Calculated properties

1. Pb2HfSnO6 in P4/mmm, No. 123, at 5 GPa: PBE cell volume per atom 14 Å^3/atom